DFT results

orthorhombic MoSiB (No. 63) by r²SCAN => mass per unit volume 6.82 g/cm3, E_compound − E_competing phases 164 meV per atom, density of states at the Fermi energy 0.40 per eV per atom
Ca8TiNb6MoO24(O2)4 (P1), no spin by r²SCAN => mass per unit volume 3.80 g/cm3, crystal binding energy relative to isolated atoms 6.08 eV per atom